Computed values

According to r2SCAN+U, InVBr2F [P4/mmm] has a formation enthalpy of -1.47 eV per atom.